Crystal	Symmetry	Case	Functional	Remark	Substitution energy [eV]
In4Te2SeS	R3m	As-on-Te substitution (site 1 of 2), on 1 of 8 sublattice sites	optPBE-vdW	-	1.0
La2Ir5Ni5	Pmmm	Pt-on-Ir substitution (next to 4 Ir and 4 Ni), on 1 of 10 sublattice sites	r²SCAN	-	-0.4
Ba3La4O9	R3	Lu-on-La substitution (site 4 of 4), on 1 of 8 sublattice sites	MACE-MPA-0 (machine-learned potential)	-	-1.0
Y4Ge7	P21	Sn substituting for Ge (site 2 of 7), 1 in 28	MACE-MPA-0 (machine-learned potential)	doubtful: the cells may differ in a second way, such as a distortion that only some of them made, so their differences needn't come from the stated change	0.3
InGa7Se4S4	Pm	As-on-Se substitution (site 3 of 4), on 1 of 8 sublattice sites	r²SCAN+D3(BJ)	-	1.6
Ta3TiVC5	R3m	Zr substituting for Ta (site 3 of 3), 1 in 12	HSE	doubtful: the cells may differ in a second way, such as a distortion that only some of them made, so their differences needn't come from the stated change	-0.6
Ti2Ag	I4/mmm	Cd substituting for Ti, 1 in 18	GGA-PBEsol	-	0.4
Hf2TiGeO8	P2/m	Nb-on-Hf substitution, on 1 of 4 sublattice sites	r²SCAN+D3(BJ)	-	2.9
TiVMo2N4	P3m1	Mn-on-vanadium substitution, on 1 of 4 sublattice sites	r²SCAN	-	1.8
MgSiO3 post-perovskite	Cmcm	Sc substituting for Mg, 1 in 6	DFT-LDA	doubtful: it includes the strain energy of another functional's geometry	0.7
NbMnRu2	P4/mmm	Re-on-Mn substitution, on 1 of 8 sublattice sites	r²SCAN	doubtful: it includes the strain energy of another functional's geometry	1.5
Ag2InGaSe2Te2	C2	Br-on-Se substitution, on 1 of 8 sublattice sites	HSE	-	0.9
Hf3Zr4CN6	P1	O substituting for N (site 1 of 6), 1 in 12	DFT-LDA	doubtful: it includes the strain energy of another functional's geometry	-1.1
MgIn2Po4	I-4	Na-on-Mg substitution, on 1 of 5 sublattice sites	r²SCAN	-	0.9
ZnCN2	C2	Zr substituting for Zn, 1 in 8	HSE	doubtful: it includes the strain energy of another functional's geometry	-0.4
TaIr	Pmma	Mn-on-Ir substitution (site 1 of 2), on 1 of 12 sublattice sites	r²SCAN	-	2.0